Calculated properties

| Compound | Space group | Case | Functional | Remark | Result |
|---|---|---|---|---|---|
| amorphous InGaZnO₄ (a-InGaZnO₄) | - | O atom (bonded to 1 In and 2 Ga; 2.72 Å from the defect) at an O vacancy (charge +2; the missing O was bonded to 2 In and 1 Ga; nearest metals Ga at 2.1 Å, In at 2.5 Å, In at 2.5 Å, Ga at 2.6 Å and Ga at 3.3 Å) | r2SCAN | not checked against measurements; a learned potential made the glass; without the cell's charged background, about 0.2 eV higher per unit of positive charge; with the core hole its sign may differ | O 1s BE shift (initial state only) vs. mean O BE of the defect-free film 0.07 eV; initial-state O 1s core-level binding energy shift relative to the same atom in the defect-free structure 0.27 eV |
| gaseous InMe(NH3)⁻ | - | doublet, in loosely held pieces, anion of: ammine(methyl)indium | ωB97X-D3(BJ) | the ion is at best metastable | ZPE correction 1.899 eV |
| nitrogen substituting for oxygen in amorphous indium zinc oxide with In:Zn = 1:3 | - | O site, originally CN = 4 with r(O–Zn) = 1.92, 1.96, 1.99, 2.02 Å | DD-PBE0 | a learned potential made the glass; not checked against measurements, and a related check on crystals missed; one site in one model | incorporation energy of ½N₂ into the O vacancy (initial charge 0, final charge -1, Fermi energy at the CBM, negative if exothermic) 0.87 eV; incorporation energy of ½N₂ into the O vacancy (initial charge +2, final charge -1, Fermi energy at the CBM, negative if exothermic) 0.98 eV |
| bare NiSi(010), in the setting Pnma, whose b is the shortest axis versus amorphous SiO2 with 4.1 OH per nm² | - | initial uptake of MoOCl4 with no inhibitor, precursor pressure at the surface 10 Pa | transition-state theory on r2SCAN+rVV10 (no better than guessing on published processes) | this method missed its lab check on sticking probabilities; first steps on ideal surfaces, not a film's selectivity; one patch of a glass that a learned potential made; the slab has a lower form; this approach missed its lab check on selectivity; uptake on NiSi(010) may be too high | log10(rate on NiSi(010) / rate on SiO₂) at 250 °C 1.2; log10(rate on NiSi(010) / rate on SiO₂) at 400 °C 1.8; log10(rate on NiSi(010) / rate on SiO₂) at 550 °C 2.3 |
| otherwise H-terminated Si(001)-(2×1) | - | reaction GeCl4(g) → GeCl3* + Cl* (dissociative adsorption) at the two atoms of one dimer (bare Ge and bare Ge), 2.36 nm² surface cell | HSE06-D3(BJ)//r2SCAN+rVV10 with a ωB97M-V cluster correction | r2SCAN+rVV10 missed its lab check on barriers | activation barrier relative to the adsorbed state 0.29 eV; transition-state energy relative to the separated reactants -0.28 eV; reverse barrier 2.46 eV; overall kinetic barrier (largest cumulative energy climb between any state and a later one) 0.29 eV |
| HF adsorbed on Ru(0001) precovered with 11.8 O per nm² | - | 1.02 nm² cell | rev-vdW-DF2 | - | net adsorbate charge (Bader partitioning of the electron density) -0.01 e; ΔΦ (after minus before adsorption) 0.16 eV; ω_max of the adsorbate (harmonic) 3787 cm-1 |
| amorphous SiO₂ bearing 4.1 OH groups per square nanometer | - | O atom (in C4H11O2Si; bonded to H and Si; accepting an H bond from O, donating an H bond to O) of the adsorbed product of the step O-Si(nPr)(OMe)2* + H2O → O-Si(nPr)(OH)(OMe)* + MeOH (earlier: Si(nPr)(OMe)3 binds at O-H and loses OMe as MeOH), surface coverage 0.69 nm⁻² | r2SCAN ΔSCF on r2SCAN+rVV10 geometries | its lab check passed, but had no case like this; one small patch, and a learned potential made the glass; the surface is metastable, as it has a lower form; the product may have lower forms | O 1s XPS binding energy referred to the vacuum level of the surface before adsorption and calibrated to a single measured peak 538.09 eV; O 1s binding energy shift relative to the substrate peak -0.12 eV; initial-state O 1s chemical shift referenced to the substrate signal -0.37 eV; final-state contribution to the O 1s core-level shift relative to the substrate peak 0.25 eV |
| reaction C2H4* → 2 CH2* on Ni-terminated δ-Ni2Si(100) (axes b < a < c) | - | - | rev-vdW-DF2 | - | transition-state C–C bond length for the bond being broken 2.07 Å; TS imaginary mode frequency with a frozen slab (absolute value) 442 cm-1; net charge on the adsorbate at the saddle point (Bader partitioning) -1.01 e; zero-point energy contribution to the forward activation barrier -0.13 eV |
| gaseous CCl2BrI | - | name: bromodichloroiodomethane | CCSD(T)//ωB97X-D3(BJ) | not checked against measurements; spin-contaminated | anion vertical detachment energy 2.64 eV |
| thermal ALD of RhSi on silicon-terminated RhSi(011) (MnP structure type, b < a < c) with RhCl₃ as the precursor followed by Si₃H₈ as the co-reactant | - | doses: 10 Pa for 2 s then 100 Pa for 10 s, with 5 s purges | a mean-field microkinetic model on r2SCAN+rVV10//rev-vdW-DF2 (worse than guessing on published processes) | this model missed its lab check; growth from the precursor alone may be false; some by-products' volatility is assumed; saturation is unsure, as dense layers rebuild the surface; unlimited, CVD-like growth from an endless supply of gas | net per-cycle Rh growth at 400 °C 1200 atoms/nm²; net per-cycle Si growth at 400 °C 1600 atoms/nm² |
| the reaction Co(acac)2(g) + SiCl4(g) + 3 H2(g) → CoSi(s) + 2 CH2CCHCCH(g) + 4 HCl(g) + 4 H2O(g) | - | acac: acetylacetonate | optB88-vdW//rev-vdW-DF2 | this method missed its lab check, putting depositions too far uphill | reaction energy without zero-point or thermal corrections 9.62 eV; Gibbs reaction energy at 200 °C, all gases at 1 bar each 5.08 eV; Gibbs reaction energy at 300 °C, all gases at 1 bar each 4.19 eV; Gibbs reaction energy at 400 °C, all gases at 1 bar each 3.30 eV |
| adlayer of Cp on Ni/Si-terminated NiSi(010) (axes b < a < c) | - | surface cell area 1.16 nm² | optB88-vdW//rev-vdW-DF2 | not checked against measurements; a forced packing, past saturation | E_form per adsorbate (mean, 4.3 nm⁻², reference states CH₄(g), H₂(g)) 5.31 eV |
| HfCp(NMe2)3 adsorbed on β-Si3N4(0001) with 6.0 F and 6.0 NH per nm² | - | coverage 0.67 × 10¹⁴ cm⁻², molecular state | r2SCAN+rVV10 | not checked against measurements | E_slab+ads − E_slab − E_ads,free -0.71 eV |
| diamond cubic Si | Fd3̄m, cubic | (As_Si + C_Si) complex, total spin moment of 1 μB in the 0 charge state and 0 μB in the -1 charge state | HSE06 | the pair isn't bound at some charges | (0/−) thermodynamic transition level above the valence band edge 0.91 eV; (0/−) thermodynamic transition level below the conduction band edge 0.23 eV |
| reaction Ni(iPr-amd)2(g) + 2 SiH3N(CH3)2(g) → NiSi2(s) + 2 CH3CH(CH3)NC(CH3)NC(CH3)CH3(g) + 2 CH3NCH2(g) + 5 H2(g) | - | iPr-amd: N,N'-diisopropylacetamidinate | optB88-vdW//rev-vdW-DF2 | this method missed its lab check, putting depositions too far uphill | reaction energy without zero-point or thermal corrections 2.71 eV; Gibbs reaction energy at 200 °C, all gases at 1 bar each -2.05 eV; Gibbs reaction energy at 300 °C, all gases at 1 bar each -2.87 eV; Gibbs reaction energy at 400 °C, all gases at 1 bar each -3.70 eV |
| gas-phase silylation Ir(acac)(cod) + SiH4 → Ir(SiH3)(cod) + Hacac | - | Hacac: acetylacetone (enol), acac: acetylacetonate, cod: 1,5-cyclooctadiene | transition-state theory with Eckart tunneling on r2SCAN-D4//ωB97X-D3(BJ) | not checked against measurements; in ωB97M-V at 300 °C it's limited by the products' separation, so only an upper bound | log10(k∞/cm³ molecule⁻¹ s⁻¹) at 100 °C -28.8; log10(k∞/cm³ molecule⁻¹ s⁻¹) at 200 °C -23.9; log10(k∞/cm³ molecule⁻¹ s⁻¹) at 300 °C -20.7; log10(k∞/cm³ molecule⁻¹ s⁻¹) at 400 °C -18.5 |
| InGaZnO₄:Ge (R3m, 25% substitution on the Zn site, [Ge] = 3.1×10²¹ cm⁻³) | - | gallium and zinc occupying different crystal layers, neutral dopant superlattice, r2SCAN cell parameters of the undoped host, SOC excluded | r2SCAN | not checked against measurements | Fermi level referenced to the CBM in the charged, jellium-compensated undoped cell with as many conduction electrons 2.722 eV |
| 4H-SiC | - | (Ti_Si + Vac_Si) complex, 4H polytype, charge -2, spin 1, on the hexagonal site of Si and the quasi-cubic site of Si, about Cs symmetry, nucleus: C with 3 Si at 1.83 Å, with the most spin, mean of 2 alike | r2SCAN on HSE06 geometries | in a test radical the isotropic part was over 25% off the all-electron value | ¹³C isotropic hyperfine parameter a_iso 78.6 MHz; ¹³C anisotropic hyperfine parameter b (A∥ = a + 2b) 24.1 MHz |
| dissociation of adsorbed NH₂N into adsorbed NHN and H on Mo(321) | - | - | RPBE//rev-vdW-DF2 | not checked against measurements | ΔEr (each adsorbed species calculated separately) -0.42 eV |
| ordered inverse spinel Zn₂SnO₄ | P4₁22, tetragonal | point defect Er_Zn, Wyckoff position 4c, coordinated by 4 O at an average distance of 1.99 Å, most favourable growth conditions, Δμ_Er = -5.7 eV and Δμ_Zn = -0.48 eV relative to the elemental phases | r2SCAN with HSE06 band edges + a hydrogenic model with r2SCAN's band mass | the guest's 4f shell is frozen; not checked against measurements | ΔEf(q = 0) with the Fermi energy at the VBM 1.38 eV |
| gas-phase dissociative ionization e⁻ + GaCl2(dmae) → GaCl2⁺ + dmae + 2 e⁻ | - | dmae: 2-dimethylaminoethoxo | B2GP-PLYP-D3(BJ)//ωB97X-D3(BJ) | not checked against measurements | thermodynamic energy threshold E_thr at 0 K 13.13 eV |
| 3C-SiC (space group F-43m) doped with 3.0×10²¹ cm⁻³ P occupying 6.25% of the Si sites | - | periodically repeated neutral dopants, lattice constants fixed at the undoped r2SCAN values, no SOC | HSE06 on r2SCAN geometries | this method missed its lab check | calculated dopant-induced band-gap change ΔEg between host-derived band edges -0.077 eV |
| amorphous indium-zinc oxide (1:1 In:Zn) | - | In atom (bonded to 5 O; to 6 O without the defect; 2.52 Å from the defect) at an O vacancy (charge +2; the missing O was bonded to 2 In and 2 Zn; nearest metals Zn at 2.1 Å, In at 2.3 Å, In at 2.5 Å, Zn at 3.0 Å and Zn at 3.1 Å) | r2SCAN | such values missed their lab check, which had only other elements; a learned potential made the glass | ¹¹⁵In quadrupolar coupling constant C_Q 250 MHz; electric-field-gradient (EFG) asymmetry η 0.39 |
| gaseous NI | - | name: nitrogen monoiodide | r2SCAN-D4//ωB97X-D3(BJ) | not checked against measurements | vertical IE 9.91 eV; adiabatic ionization energy (AIE) 9.89 eV; electron affinity at the fixed neutral geometry 0.91 eV; electron affinity (adiabatic, anion in loosely held pieces) 1.36 eV; vertical detachment energy of the anion (weakly bound fragments) 3.00 eV |
| Y-doped antipolar orthorhombic Pbca ZrO₂ with 6.25% Y on the cation sites and 1.56% charge-compensating O vacancies on the O sites | - | in-plane cell vectors of the polar phase's (001) plane scaled by -1% biaxial strain, own orientation of lowest energy, one special quasi-random Zr₃₀Y₂O₆₃ cell | LDA | not checked against measurements | shortest cell edge in the pseudocubic setting 4.981 Å; intermediate pseudocubic lattice constant 5.086 Å; pseudocubic long-axis length 5.168 Å |
| gas-phase reaction In(NMe2) → In + NMe2 | - | - | r2SCAN-D4//PBE0-D3(BJ) | not checked against measurements; spin-orbit coupling is treated only roughly | bond dissociation enthalpy, ΔH_298 227.3 kJ mol⁻¹ |
| Pd₂Si | P6̄2m, hexagonal | bound N–vacancy pair, with the vacancy on the Pd site,, energetically most favorable Pd site, N adjacent to 2 Si | r2SCAN | - | partial charge on nitrogen from Bader analysis -1.80 e; Bader atomic volume of nitrogen 13.0 Å3 |
| Al | Fm3̄m, cubic | Y solute substituting for Al at the edge dislocation with Burgers vector 1/2⟨110⟩, b = 1/2⟨110⟩, ξ ∥ ⟨112⟩, (111) glide plane, defect repeated periodically every 9.8 Å along the line | PBEsol | - | shortest bond length of Y at the dislocation core 3.03 Å; Löwdin atomic charge of Y at the dislocation core 0.24 e; distance r from the core center, most stable site 3.2 Å; excess Voronoi volume of its most stable site in the clean dislocation core 5.2 % |
| gas-phase dissociation InBr3(NHMe2) → InBr3 + HNMe2 | - | - | B2GP-PLYP-D3(BJ)//ωB97X-D3(BJ) | not checked against measurements | D_0 1.49 eV |
| an N vacancy near the interface of Si4O5N2 on Si(001) | - | 1.9 Å into the amorphous Si4O5N2 from interface 2, at a site bonded to 3 Si | HSE06 | one site in one model; one charge is only metastable; a lower state of another sort isn't counted; this method missed its lab check | energy of the 0/-1 charge transition level above the valence-band maximum of silicon 1.44 eV; distance of the (0/-1) trap level below EC of Si -0.31 eV; ε(0/-1) − E_VBM, a-Si₄O₅N₂ 3.71 eV; CTL (0/-1) depth below the a-Si₄O₅N₂ CBM 2.29 eV |
| half-Heusler MgCuSb | F4̄3m, cubic | r2SCAN-relaxed structure | PBEsol | - | product of bulk resistivity and electron mean free path, ρ₀λ, for constant mean free path 39.4 ×10⁻¹⁶ Ω m² |
| gaseous WF2(OH)⁻ | - | triplet, anion of: difluoro(hydroxo)tungsten | ωB97X-D3(BJ) | - | Hirshfeld charge q(W) -0.07 e; Hirshfeld atomic charge of each F -0.32 e; hydroxo ligand Hirshfeld charge q(OH) -0.29 e; Hirshfeld spin population on the W atom 1.82; Hirshfeld atomic spin population of each F 0.07; sum of Hirshfeld spin populations on O and H of the hydroxo ligand 0.05 |